Relaxed structures from a DFT study of interstitial Mn in HfZrO4 (P-1)

They can include metastable forms and reference structures, such as a clean host or a free molecule. Learned potentials proposed many of the starting structures, and made any amorphous part.

A periodic cell (Hf12MnO48Zr12, charge +2, atomic moments summing to 2.9 μB), relaxed in r2SCAN with forces of up to 0.23 eV/Å left:
73
Lattice="-6.0065 5.1987 -5.2178 -6.0416 -5.2094 -5.2139 -3.3502 0.0228 10.493" pbc="T T T"
O -8.461 -0.9 -7.018
Zr -10.19 0.179 -6.75
Hf -7.306 -2.419 -6.307
Hf -7.294 2.788 -6.318
O -9.015 1.714 -6.04
O -10.881 -1.304 -5.332
O -6.232 -3.951 -5.111
O -6.217 1.239 -5.119
O -11.349 1.256 -5.127
O -8.038 -1.764 -4.37
O -8.025 3.415 -4.411
Hf -9.749 2.362 -4.152
Hf -9.751 -2.829 -4.131
Zr -12.068 -0.246 -3.727
Zr -6.856 -0.215 -3.707
Zr -6.848 4.95 -3.719
O -8.634 0.824 -3.426
O -10.459 -1.378 -2.739
O -5.327 -1.388 -2.707
O -5.256 3.814 -2.736
O -5.782 -3.888 -2.509
O -5.788 1.332 -2.491
O -11.006 1.382 -2.537
O -12.718 -0.868 -1.77
O -2.463 -0.894 -1.791
O -7.545 4.303 -1.764
O -7.598 -0.839 -1.667
Zr -9.55 0.19 -1.632
Zr -14.461 0.216 -1.47
Zr -4.175 0.202 -1.515
Hf -6.354 -2.479 -1.089
Hf -6.358 2.81 -1.096
O -8.117 -3.45 -0.776
O -8.112 1.651 -0.784
O -2.994 1.738 -0.803
O -10.001 -1.294 -0.1
O -4.828 -1.31 -0.076
Mn -7.647 -0.014 0.019
O -10.475 1.277 0.109
O -5.304 1.26 0.129
O -12.308 -1.769 0.838
O -7.188 -1.682 0.82
O -7.185 3.421 0.808
Hf -8.945 -2.842 1.126
Hf -8.948 2.45 1.121
Zr -11.127 -0.233 1.546
Zr -5.748 -0.222 1.666
O -7.703 0.81 1.703
O -7.757 -4.332 1.796
O -2.585 0.835 1.802
O -12.839 0.863 1.825
O -9.511 -1.359 2.522
O -9.521 3.857 2.539
O -4.289 -1.412 2.567
O -9.977 1.355 2.738
O -10.047 -3.843 2.767
O -4.841 1.349 2.77
O -6.664 -0.854 3.461
Zr -8.444 0.181 3.738
Zr -3.233 0.216 3.76
Hf -5.552 -2.396 4.186
Hf -5.552 2.798 4.165
O -7.274 -3.45 4.445
O -7.262 1.732 4.403
O -9.085 -1.272 5.15
O -9.07 3.92 5.142
O -3.954 -1.288 5.158
O -4.422 1.271 5.363
O -6.288 -1.746 6.073
Hf -8.01 -2.82 6.35
Hf -7.996 2.388 6.337
Zr -5.112 -0.212 6.782
O -6.839 0.871 7.054

A periodic cell (Hf12MnO48Zr12, charge +1, atomic moments summing to 2 μB), relaxed in r2SCAN with forces of up to 0.14 eV/Å left:
73
Lattice="-6.0065 5.1987 -5.2178 -6.0416 -5.2094 -5.2139 -3.3502 0.0228 10.493" pbc="T T T"
O -8.529 -0.845 -7.022
Zr -10.266 0.238 -6.721
Hf -7.403 -2.388 -6.305
Hf -7.358 2.823 -6.289
O -9.096 1.775 -6.026
O -10.915 -1.263 -5.322
O -6.278 -3.926 -5.098
O -11.399 1.296 -5.088
O -6.319 1.309 -5.147
O -8.126 -1.742 -4.407
O -8.11 3.481 -4.395
Hf -9.843 -2.802 -4.121
Hf -9.828 2.407 -4.118
Zr -12.049 -0.206 -3.688
Zr -6.93 -0.208 -3.715
O -8.651 0.889 -3.429
O -10.455 -1.344 -2.706
O -5.315 -1.337 -2.736
O -5.326 3.86 -2.716
O -5.852 -3.823 -2.486
O -10.946 1.379 -2.48
O -5.79 1.359 -2.521
O -7.62 -0.849 -1.785
O -2.478 -0.84 -1.787
O -7.62 4.353 -1.765
O -12.739 -0.849 -1.745
Zr -9.352 0.247 -1.505
Zr -4.24 0.214 -1.515
Zr -14.448 0.244 -1.429
Hf -6.465 -2.366 -1.071
Hf -11.559 -2.338 -1.058
Hf -6.443 2.833 -1.078
O -8.185 -3.423 -0.784
O -8.164 1.762 -0.801
O -3.068 1.753 -0.828
O -10.026 -1.239 -0.092
O -4.892 -1.246 -0.1
O -10.502 1.309 0.118
O -5.375 1.288 0.122
O -12.381 -1.719 0.829
O -7.173 3.464 0.832
O -7.195 -1.716 0.852
Hf -8.907 -2.779 1.114
Hf -8.909 2.414 1.098
Zr -11.213 -0.19 1.513
Zr -6.028 -0.171 1.536
Zr -0.912 -0.204 1.528
O -7.782 -4.324 1.827
O -12.921 0.909 1.829
O -7.79 0.875 1.807
O -2.645 0.892 1.809
O -9.625 -1.331 2.499
O -4.475 -1.319 2.543
O -9.464 3.837 2.592
O -10.157 1.423 2.708
O -10.031 -3.816 2.806
O -4.952 1.379 2.758
O -6.817 -0.853 3.511
Zr -8.667 0.228 3.636
Zr -3.336 0.25 3.737
Hf -5.533 -2.383 4.175
O -7.269 1.732 4.441
O -7.276 -3.424 4.472
O -9.188 -1.276 5.135
O -3.946 -1.268 5.171
O -9.12 3.958 5.181
Mn -6.796 0.037 5.253
O -4.434 1.339 5.379
O -6.347 -1.658 6.067
Hf -8.08 2.446 6.34
Hf -8.098 -2.802 6.358
Zr -4.945 -0.166 6.886
O -6.792 0.92 7.004

A periodic cell (Hf12MnO48Zr12, charge +1, atomic moments summing to 2 μB), relaxed in r2SCAN with forces of up to 0.22 eV/Å left:
73
Lattice="-6.0065 5.1987 -5.2178 -6.0416 -5.2094 -5.2139 -3.3502 0.0228 10.493" pbc="T T T"
O -8.515 -0.837 -6.983
Zr -10.247 0.252 -6.685
Hf -7.382 -2.375 -6.267
Hf -7.334 2.834 -6.249
O -9.072 1.784 -5.981
O -10.896 -1.252 -5.283
O -6.25 -3.912 -5.058
O -11.379 1.306 -5.051
O -6.293 1.322 -5.107
O -8.11 -1.73 -4.367
O -8.084 3.491 -4.353
Hf -9.825 -2.793 -4.079
Hf -9.805 2.419 -4.079
Zr -6.908 -0.199 -3.675
Zr -12.027 -0.195 -3.646
O -8.628 0.9 -3.387
O -10.429 -1.333 -2.665
O -5.292 -1.32 -2.702
O -5.3 3.874 -2.681
O -5.773 1.378 -2.481
O -5.832 -3.81 -2.445
O -10.923 1.393 -2.442
O -12.707 -0.819 -1.697
O -7.596 -0.835 -1.743
O -2.461 -0.83 -1.746
O -7.593 4.372 -1.723
Zr -4.229 0.23 -1.481
Zr -9.332 0.256 -1.466
Zr -14.423 0.26 -1.392
Hf -6.445 -2.357 -1.033
Hf -11.531 -2.327 -1.024
Hf -6.422 2.846 -1.04
O -8.146 1.777 -0.762
O -3.05 1.762 -0.786
O -8.173 -3.409 -0.744
O -4.876 -1.235 -0.064
O -9.998 -1.23 -0.047
O -10.484 1.323 0.156
O -5.356 1.299 0.158
O -12.358 -1.703 0.867
O -7.177 -1.715 0.893
O -7.147 3.467 0.878
Hf -8.89 2.427 1.141
Hf -8.89 -2.77 1.156
Zr -11.186 -0.178 1.56
Zr -6.01 -0.164 1.573
Zr -0.888 -0.186 1.567
O -7.776 0.878 1.839
O -2.622 0.902 1.849
O -7.763 -4.321 1.86
O -12.896 0.932 1.867
O -9.605 -1.32 2.538
O -4.446 -1.307 2.58
O -9.445 3.849 2.636
O -10.011 -3.804 2.848
O -10.139 1.434 2.752
O -4.929 1.388 2.791
O -6.79 -0.842 3.533
Zr -8.649 0.243 3.684
Zr -3.318 0.258 3.778
Hf -5.507 -2.372 4.206
O -7.254 -3.403 4.506
O -7.252 1.775 4.453
O -9.183 -1.263 5.172
O -3.925 -1.254 5.214
O -9.098 3.971 5.222
Mn -6.739 0.084 5.254
O -4.429 1.347 5.417
O -6.332 -1.62 6.081
Hf -8.072 -2.78 6.392
Hf -8.055 2.46 6.379
Zr -4.923 -0.15 6.942
O -6.77 0.939 7.045

A periodic cell (Hf12MnO48Zr12, charge +1, atomic moments summing to 3.8 μB), relaxed in r2SCAN with forces of up to 0.13 eV/Å left:
73
Lattice="-6.0065 5.1987 -5.2178 -6.0416 -5.2094 -5.2139 -3.3502 0.0228 10.493" pbc="T T T"
O -8.521 -0.851 -7.015
Zr -10.26 0.236 -6.717
Hf -7.384 -2.384 -6.289
Hf -7.347 2.823 -6.278
O -9.079 1.769 -6.025
O -10.92 -1.264 -5.319
O -6.269 -3.914 -5.095
O -11.394 1.296 -5.09
O -6.272 1.296 -5.137
O -8.11 -1.738 -4.402
O -8.087 3.467 -4.382
Hf -9.843 -2.8 -4.121
Hf -9.815 2.404 -4.122
Zr -12.053 -0.204 -3.692
Zr -6.923 -0.205 -3.71
O -8.651 0.877 -3.432
O -10.46 -1.346 -2.712
O -5.311 -1.328 -2.73
O -5.327 3.875 -2.708
O -5.846 -3.821 -2.48
O -10.945 1.366 -2.487
O -5.813 1.381 -2.508
O -7.62 -0.851 -1.786
O -2.472 -0.835 -1.752
O -7.619 4.364 -1.762
O -12.732 -0.818 -1.746
Zr -9.352 0.228 -1.507
Zr -4.245 0.24 -1.505
Zr -14.449 0.252 -1.43
Hf -6.465 -2.367 -1.07
Hf -6.456 2.837 -1.072
O -8.199 -3.429 -0.79
O -8.184 1.774 -0.813
O -3.05 1.76 -0.804
O -10.037 -1.254 -0.096
O -4.893 -1.254 -0.096
O -10.503 1.293 0.11
O -5.373 1.296 0.119
O -12.379 -1.722 0.832
O -7.216 -1.72 0.827
O -7.191 3.47 0.832
Hf -8.924 -2.784 1.097
Hf -8.922 2.417 1.084
Zr -11.213 -0.198 1.514
Zr -6.021 -0.198 1.527
Zr -0.913 -0.184 1.53
O -7.788 -4.318 1.821
O -12.93 0.874 1.83
O -7.794 0.874 1.775
O -2.645 0.893 1.808
O -9.62 -1.334 2.496
O -4.451 -1.338 2.531
O -9.46 3.837 2.594
O -10.16 1.425 2.705
O -10.037 -3.811 2.806
O -4.955 1.37 2.752
O -6.78 -0.882 3.442
Zr -8.659 0.239 3.59
Zr -3.342 0.247 3.732
Hf -5.546 2.863 4.142
Hf -5.53 -2.421 4.156
O -7.316 1.804 4.398
O -7.278 -3.422 4.469
O -9.141 -1.25 5.142
O -3.992 -1.254 5.161
O -9.119 3.971 5.188
Mn -6.799 0.039 5.255
O -4.48 1.314 5.373
O -6.303 -1.734 6.114
Hf -8.068 -2.796 6.372
Hf -8.084 2.486 6.361
Zr -4.954 -0.177 6.929
O -6.834 0.946 7.073

A periodic cell (Hf12MnO48Zr12, atomic moments summing to 2.9 μB), relaxed in r2SCAN with forces of up to 0.22 eV/Å left:
73
Lattice="-6.0065 5.1987 -5.2178 -6.0416 -5.2094 -5.2139 -3.3502 0.0228 10.493" pbc="T T T"
O -8.567 -0.884 -7.015
Zr -10.336 0.243 -6.816
Hf -7.386 -2.4 -6.332
Hf -7.381 2.823 -6.329
O -9.115 1.804 -6.064
O -10.932 -1.293 -5.334
O -6.305 -3.929 -5.151
O -11.484 1.33 -5.143
O -6.263 1.302 -5.129
Mn -9.413 -0.29 -4.46
O -8.136 3.503 -4.455
O -8.088 -1.852 -4.336
Hf -9.881 2.466 -4.176
Zr -12.095 -0.196 -3.696
Zr -6.869 -0.192 -3.687
O -8.57 1.06 -3.369
O -5.359 3.852 -2.756
O -10.455 -1.355 -2.745
O -5.316 -1.362 -2.72
O -5.917 -3.813 -2.553
O -10.961 1.37 -2.479
O -5.822 1.373 -2.495
O -12.789 -0.856 -1.78
O -7.655 -0.819 -1.79
O -2.519 -0.846 -1.826
O -7.646 4.335 -1.792
Zr -14.534 0.242 -1.496
Zr -4.258 0.224 -1.535
Zr -9.385 0.266 -1.463
Hf -6.518 -2.375 -1.105
Hf -6.48 2.83 -1.08
O -8.253 -3.426 -0.826
O -3.076 1.743 -0.816
O -8.195 1.764 -0.776
O -4.944 -1.251 -0.116
O -10.064 -1.245 -0.098
O -10.522 1.307 0.142
O -5.42 1.265 0.104
O -12.375 -1.714 0.831
O -7.272 -1.711 0.799
O -7.231 3.479 0.805
Hf -8.983 -2.79 1.093
Hf -3.836 2.281 1.09
Hf -8.955 2.419 1.11
Zr -6.089 -0.211 1.524
Zr -0.921 -0.217 1.485
Zr -11.188 -0.193 1.552
O -7.815 -4.287 1.807
O -2.677 0.809 1.787
O -12.909 0.921 1.802
O -7.798 0.903 1.818
O -9.609 -1.331 2.517
O -4.498 -1.33 2.502
O -9.581 3.877 2.51
O -10.12 -3.818 2.746
O -4.97 1.365 2.737
O -10.1 1.38 2.758
O -6.797 -0.861 3.439
Zr -3.372 0.225 3.717
Zr -8.515 0.253 3.737
Hf -5.616 -2.364 4.147
Hf -5.59 2.839 4.148
O -7.33 -3.441 4.427
O -7.302 1.77 4.431
O -9.169 -1.253 5.128
O -4.039 -1.258 5.116
O -9.143 3.955 5.128
O -4.508 1.306 5.347
O -6.366 -1.705 6.036
Hf -8.093 -2.783 6.318
Hf -8.054 2.426 6.33
Zr -5.172 -0.193 6.748
O -6.896 0.904 7.032

A periodic cell (Hf12MnO48Zr12, atomic moments summing to 2.8 μB), relaxed in r2SCAN with forces of up to 0.14 eV/Å left:
73
Lattice="-6.0065 5.1987 -5.2178 -6.0416 -5.2094 -5.2139 -3.3502 0.0228 10.493" pbc="T T T"
O -8.472 -0.755 -6.889
Zr -10.297 0.327 -6.701
Hf -7.386 2.845 -6.307
Hf -7.292 -2.383 -6.243
O -9.115 1.832 -5.998
O -10.911 -1.262 -5.305
O -6.264 -3.913 -5.075
O -11.427 1.309 -5.058
O -6.324 1.269 -5.147
O -8.12 -1.762 -4.369
O -8.115 3.489 -4.382
Hf -9.842 2.426 -4.093
Hf -9.849 -2.817 -4.043
Zr -12.068 -0.198 -3.659
Zr -6.963 -0.2 -3.689
O -8.704 0.879 -3.412
O -10.486 -1.344 -2.671
O -5.363 -1.331 -2.694
O -5.339 3.886 -2.722
O -5.891 -3.788 -2.477
O -5.925 1.356 -2.524
O -10.985 1.384 -2.443
Mn -3.809 2.922 -1.883
O -7.676 -0.854 -1.76
O -2.543 -0.86 -1.801
O -7.642 4.354 -1.754
O -12.784 -0.852 -1.735
Zr -14.51 0.246 -1.452
Zr -4.301 0.204 -1.518
Zr -9.398 0.25 -1.473
Hf -6.517 -2.357 -1.043
Hf -6.479 2.826 -1.048
O -8.227 -3.438 -0.75
O -8.204 1.751 -0.759
O -2.958 1.635 -0.714
O -4.95 -1.255 -0.064
O -10.062 -1.249 -0.051
O -10.528 1.303 0.165
O -5.374 1.303 0.167
O -7.216 3.489 0.85
O -12.403 -1.69 0.888
O -7.261 -1.704 0.855
Hf -8.966 -2.791 1.148
Hf -8.951 2.423 1.129
Zr -11.176 -0.175 1.573
Zr -6.055 -0.195 1.564
Zr -0.923 -0.193 1.551
O -7.787 -4.303 1.842
O -7.783 0.909 1.839
O -12.913 0.912 1.872
O -2.645 0.893 1.852
O -4.464 -1.321 2.542
O -9.576 3.887 2.545
O -9.589 -1.319 2.555
O -10.074 -3.816 2.801
O -10.094 1.406 2.76
O -4.95 1.384 2.787
O -6.778 -0.847 3.476
Zr -8.516 0.254 3.742
Zr -3.366 0.243 3.762
Hf -5.607 -2.353 4.187
Hf -5.578 2.847 4.197
O -7.301 1.764 4.449
O -7.323 -3.424 4.474
O -9.166 3.966 5.149
O -9.115 -1.231 5.2
O -4.029 -1.247 5.158
O -4.503 1.318 5.398
O -6.341 -1.709 6.087
Hf -8.119 2.415 6.274
Hf -8.064 -2.768 6.383
Zr -5.168 -0.175 6.8
O -6.9 0.913 7.072

A periodic cell (Hf12MnO48Zr12, atomic moments summing to 1 μB), relaxed in r2SCAN with forces of up to 0.12 eV/Å left:
73
Lattice="-6.0065 5.1987 -5.2178 -6.0416 -5.2094 -5.2139 -3.3502 0.0228 10.493" pbc="T T T"
O -8.615 -0.953 -7.087
Zr -10.387 0.221 -6.862
Hf -7.389 -2.403 -6.353
Hf -7.386 2.774 -6.279
O -9.017 1.43 -5.811
O -10.872 -1.279 -5.377
O -6.299 -3.954 -5.168
O -11.589 1.385 -5.222
O -6.238 1.287 -5.104
Mn -9.39 -0.19 -4.512
O -8.198 3.474 -4.473
O -8.09 -1.808 -4.379
Hf -9.954 2.377 -4.126
Zr -6.898 -0.168 -3.669
Zr -12.005 -0.127 -3.732
O -8.549 1.063 -3.282
O -10.287 -1.203 -2.897
O -5.388 3.859 -2.786
O -5.331 -1.362 -2.729
O -5.937 -3.818 -2.597
O -5.798 1.378 -2.474
O -11.003 1.412 -2.437
O -2.579 -0.989 -1.843
O -12.737 -0.868 -1.818
O -7.664 -0.794 -1.775
O -7.658 4.342 -1.806
Zr -14.505 0.228 -1.515
Zr -4.26 0.204 -1.517
Zr -9.388 0.288 -1.449
Hf -6.535 -2.36 -1.134
Hf -6.486 2.841 -1.075
O -8.28 -3.406 -0.84
O -3.042 1.693 -0.799
O -8.177 1.778 -0.753
O -4.942 -1.273 -0.115
O -10.098 -1.249 -0.126
O -5.404 1.273 0.109
O -10.498 1.327 0.168
O -12.417 -1.68 0.818
O -7.29 -1.678 0.785
O -7.183 3.507 0.799
Hf -8.976 -2.797 1.084
Hf -3.818 2.322 1.072
Hf -8.918 2.443 1.121
Zr -11.188 -0.188 1.548
Zr -6.088 -0.207 1.515
Zr -0.97 -0.236 1.451
O -7.796 -4.262 1.814
O -2.688 0.826 1.782
O -7.784 0.928 1.839
O -12.879 0.988 1.854
O -9.614 -1.33 2.498
O -4.516 -1.303 2.521
O -9.576 3.871 2.524
O -10.109 -3.837 2.75
O -4.957 1.452 2.73
O -10.106 1.366 2.785
O -6.809 -0.859 3.427
Zr -8.519 0.241 3.74
Zr -3.384 0.24 3.712
Hf -5.621 -2.335 4.17
Hf -5.626 2.83 4.178
O -7.314 -3.464 4.448
O -7.294 1.743 4.466
O -9.173 -1.266 5.105
O -4.03 -1.248 5.133
O -9.178 3.918 5.108
O -4.519 1.297 5.357
O -6.394 -1.671 6.02
Hf -8.116 -2.778 6.303
Hf -8.05 2.405 6.355
Zr -5.162 -0.215 6.766
O -6.864 0.916 7.075

A periodic cell (Hf12MnO48Zr12, charge -1, atomic moments summing to 2 μB), relaxed in r2SCAN with forces of up to 0.15 eV/Å left:
73
Lattice="-6.0065 5.1987 -5.2178 -6.0416 -5.2094 -5.2139 -3.3502 0.0228 10.493" pbc="T T T"
O -8.442 -0.73 -6.86
Zr -10.236 0.227 -6.728
Hf -7.318 -2.361 -6.28
Hf -7.341 2.795 -6.319
O -9.101 1.806 -6.033
O -10.912 -1.282 -5.329
O -6.258 -3.943 -5.104
O -11.385 1.282 -5.083
O -6.312 1.261 -5.123
O -8.102 -1.763 -4.371
O -8.075 3.447 -4.39
Hf -9.827 -2.812 -4.133
Hf -9.799 2.389 -4.115
Zr -6.9 -0.25 -3.683
Zr -12.063 -0.207 -3.693
O -8.64 0.867 -3.421
O -5.315 -1.383 -2.681
O -10.472 -1.345 -2.732
O -5.334 3.839 -2.718
O -5.857 -3.854 -2.479
O -5.83 1.347 -2.477
O -10.949 1.356 -2.47
O -12.765 -0.853 -1.771
O -7.632 -0.881 -1.776
O -2.48 -0.855 -1.785
O -7.62 4.333 -1.771
Zr -14.504 0.234 -1.49
Zr -9.364 0.226 -1.491
Zr -4.241 0.2 -1.504
Hf -6.468 -2.39 -1.052
Hf -6.445 2.822 -1.069
O -8.194 -3.462 -0.778
O -8.143 1.726 -0.783
O -3.036 1.748 -0.845
O -10.017 -1.289 -0.138
O -4.88 -1.267 -0.09
O -10.451 1.25 0.144
O -5.351 1.28 0.127
O -7.205 -1.701 0.825
O -12.475 -1.646 0.824
O -7.192 3.471 0.823
Hf -8.974 -2.759 1.124
Hf -8.909 2.361 1.122
Zr -0.894 -0.21 1.52
Zr -6.011 -0.22 1.556
Zr -11.076 -0.293 1.657
O -7.778 -4.31 1.828
O -2.635 0.867 1.793
O -12.896 0.839 1.864
O -7.703 0.907 1.851
O -4.412 -1.356 2.514
O -9.318 -1.28 2.631
O -9.504 3.817 2.552
O -4.912 1.387 2.745
O -10.084 -3.857 2.772
O -10.029 1.372 2.772
O -6.657 -0.824 3.518
Zr -3.339 0.226 3.734
Zr -8.443 0.23 3.784
Hf -5.563 2.851 4.114
Hf -5.564 -2.411 4.183
O -7.291 1.815 4.444
O -7.294 -3.46 4.453
O -3.975 -1.297 5.129
O -9.149 3.943 5.146
O -9.086 -1.246 5.23
O -4.5 1.264 5.361
O -6.293 -1.84 6.088
Hf -8.139 2.405 6.317
Hf -8.031 -2.841 6.374
Zr -5.113 -0.317 6.77
O -6.975 0.759 6.939
Mn -5.539 2.228 7.072

A periodic cell (Hf12MnO48Zr12, charge +3, atomic moments summing to 3.8 μB), relaxed in r2SCAN with forces of up to 0.17 eV/Å left:
73
Lattice="-6.0065 5.1987 -5.2178 -6.0416 -5.2094 -5.2139 -3.3502 0.0228 10.493" pbc="T T T"
O -8.457 -0.903 -7.023
Zr -10.189 0.166 -6.755
Hf -7.313 -2.423 -6.3
Hf -7.287 2.791 -6.319
O -9.007 1.705 -6.047
O -10.892 -1.331 -5.341
O -6.239 -3.951 -5.112
O -11.347 1.241 -5.142
O -6.208 1.24 -5.123
O -8.048 -1.77 -4.355
O -8.018 3.409 -4.414
Hf -9.736 2.359 -4.184
Hf -9.747 -2.835 -4.142
Zr -12.104 -0.257 -3.758
Zr -6.855 -0.21 -3.714
Zr -6.847 4.95 -3.725
O -8.647 0.819 -3.424
O -10.475 -1.377 -2.756
O -5.339 -1.385 -2.698
O -5.254 3.806 -2.74
O -11.038 1.393 -2.566
O -5.782 -3.894 -2.515
O -5.798 1.323 -2.492
O -12.704 -0.85 -1.776
O -2.462 -0.891 -1.792
O -7.535 4.298 -1.759
O -7.614 -0.83 -1.658
Zr -9.644 0.208 -1.706
Zr -14.461 0.218 -1.461
Zr -4.174 0.19 -1.518
Hf -6.338 -2.494 -1.097
Hf -6.356 2.807 -1.106
O -8.098 -3.438 -0.761
O -8.139 1.599 -0.781
O -3.018 1.738 -0.801
O -4.817 -1.319 -0.056
O -9.942 -1.234 -0.106
Mn -7.647 -0.013 0.015
O -5.361 1.202 0.137
O -10.483 1.287 0.089
O -12.284 -1.77 0.833
O -7.163 -1.627 0.812
O -7.203 3.407 0.794
Hf -8.944 -2.837 1.138
Hf -8.963 2.463 1.13
Zr -11.128 -0.222 1.549
Zr -5.657 -0.24 1.739
O -7.687 0.799 1.689
O -7.765 -4.328 1.792
O -2.599 0.818 1.808
O -12.839 0.86 1.824
O -9.503 -1.354 2.524
O -9.519 3.863 2.548
O -4.263 -1.425 2.6
O -9.963 1.354 2.73
O -10.047 -3.837 2.772
O -4.826 1.346 2.789
O -6.655 -0.851 3.457
Zr -8.447 0.178 3.746
Zr -3.197 0.226 3.792
Hf -5.565 -2.391 4.217
Hf -5.555 2.804 4.175
O -7.283 -3.441 4.447
O -7.254 1.738 4.388
O -9.063 3.921 5.144
O -9.094 -1.271 5.155
O -3.954 -1.273 5.174
O -4.409 1.3 5.373
O -6.294 -1.737 6.08
Hf -7.989 2.392 6.332
Hf -8.014 -2.823 6.351
Zr -5.112 -0.197 6.788
O -6.844 0.871 7.055

A periodic cell (Hf12MnO48Zr12, atomic moments summing to 2.7 μB), relaxed in r2SCAN:
73
Lattice="-6.0065 5.1987 -5.2178 -6.0416 -5.2094 -5.2139 -3.3502 0.0228 10.493" pbc="T T T"
O -8.457 -0.897 -7.034
Zr -10.192 0.204 -6.755
Hf -7.307 -2.413 -6.314
Hf -7.288 2.785 -6.316
O -8.998 1.706 -6.04
O -10.862 -1.276 -5.337
O -6.236 -3.953 -5.111
O -6.216 1.239 -5.122
O -11.345 1.262 -5.134
O -8.038 -1.757 -4.396
O -8.008 3.41 -4.402
Hf -9.746 -2.822 -4.119
Hf -9.766 2.37 -4.134
Zr -12.044 -0.234 -3.728
Zr -6.878 -0.212 -3.699
Zr -6.85 4.955 -3.712
O -8.639 0.83 -3.431
O -10.481 -1.389 -2.747
O -5.317 -1.363 -2.697
O -5.253 3.822 -2.735
O -11.04 1.385 -2.55
O -5.781 -3.858 -2.506
O -5.808 1.338 -2.487
O -12.724 -0.865 -1.765
O -2.459 -0.897 -1.785
O -7.527 4.329 -1.76
O -7.67 -0.9 -1.733
Zr -9.519 0.182 -1.598
Zr -14.459 0.213 -1.474
Zr -4.202 0.206 -1.494
Hf -6.38 -2.413 -1.059
Hf -6.36 2.823 -1.077
O -8.128 -3.466 -0.78
O -8.097 1.691 -0.795
O -2.972 1.736 -0.812
O -10.061 -1.351 -0.111
O -4.747 -1.33 -0.073
Mn -7.648 -0.017 0.016
O -10.554 1.298 0.104
O -5.24 1.319 0.143
O -12.329 -1.767 0.844
O -7.203 -1.725 0.828
O -7.173 3.434 0.812
Hf -8.941 -2.854 1.109
Hf -8.92 2.381 1.091
Zr -11.1 -0.237 1.526
Zr -5.781 -0.214 1.631
O -7.775 -4.36 1.792
O -2.578 0.834 1.797
O -12.843 0.866 1.817
O -7.629 0.868 1.765
O -9.493 -1.369 2.519
O -9.521 3.827 2.538
O -4.262 -1.418 2.583
O -9.985 1.332 2.729
O -10.049 -3.853 2.767
O -4.82 1.358 2.78
O -6.663 -0.861 3.463
Zr -8.424 0.181 3.731
Zr -3.257 0.203 3.76
Hf -5.535 -2.401 4.166
Hf -5.556 2.791 4.151
O -7.293 -3.441 4.434
O -7.264 1.726 4.428
O -9.067 3.922 5.143
O -9.085 -1.27 5.154
O -3.956 -1.294 5.166
O -4.44 1.245 5.369
O -6.303 -1.737 6.072
Hf -8.014 -2.816 6.348
Hf -7.994 2.382 6.346
Zr -5.109 -0.235 6.786
O -6.844 0.866 7.066

A periodic cell (Hf12MnO48Zr12, charge +3, atomic moments summing to 3.8 μB), relaxed in r2SCAN with forces of up to 0.26 eV/Å left:
73
Lattice="-6.0065 5.1987 -5.2178 -6.0416 -5.2094 -5.2139 -3.3502 0.0228 10.493" pbc="T T T"
O -8.553 -0.853 -7.035
Zr -10.325 0.109 -6.701
Hf -7.431 -2.389 -6.362
O -9.019 1.789 -6.143
O -10.916 -1.312 -5.289
O -6.374 -3.982 -5.191
O -11.319 1.266 -5.116
O -6.175 1.27 -5.062
O -8.085 -1.783 -4.415
O -8.037 3.426 -4.407
Hf -9.824 -2.832 -4.098
Hf -9.815 2.419 -4.11
Zr -12.023 -0.226 -3.674
Zr -6.943 -0.226 -3.686
O -8.646 0.867 -3.469
O -10.434 -1.358 -2.699
O -5.274 -1.421 -2.738
O -5.283 3.828 -2.672
O -5.855 -3.88 -2.533
O -5.784 1.328 -2.47
O -10.933 1.368 -2.471
O -2.473 -1.016 -1.818
O -7.594 -0.86 -1.786
O -7.612 4.315 -1.76
O -12.722 -0.838 -1.745
Zr -14.448 0.237 -1.514
Zr -9.351 0.216 -1.499
Zr -4.268 0.229 -1.486
Hf -6.46 -2.4 -1.069
Hf -6.46 2.785 -1.044
O -8.167 -3.457 -0.791
O -8.183 1.743 -0.776
O -3.062 1.72 -0.828
O -9.99 -1.262 -0.087
O -4.857 -1.286 -0.103
O -5.365 1.263 0.14
O -10.5 1.287 0.155
O -7.173 -1.738 0.831
O -7.187 3.46 0.848
O -12.29 -1.725 0.882
Hf -8.894 -2.783 1.098
Hf -8.896 2.407 1.121
Zr -11.084 -0.235 1.536
Zr -6.007 -0.21 1.552
Zr -0.903 -0.227 1.574
O -7.743 -4.31 1.816
O -2.63 0.848 1.804
O -7.771 0.864 1.842
O -12.884 1.001 1.861
O -4.425 -1.362 2.523
O -9.568 -1.324 2.525
O -9.494 3.887 2.591
O -10.071 -3.825 2.728
Mn -12.324 2.591 2.655
O -10.105 1.437 2.788
O -4.923 1.362 2.752
O -6.71 -0.856 3.527
Zr -8.415 0.23 3.741
Zr -3.332 0.231 3.728
Hf -5.543 -2.414 4.162
Hf -5.532 2.834 4.151
Hf -10.377 2.844 4.389
O -7.321 -3.412 4.46
O -7.276 1.792 4.467
O -9.181 -1.263 5.118
O -4.037 -1.262 5.171
O -4.439 1.315 5.343
O -8.977 3.993 5.253
Hf -8.324 -2.807 6.172
O -6.331 -1.795 6.195
Hf -7.922 2.391 6.42
Zr -5.026 -0.107 6.759
O -6.801 0.85 7.086
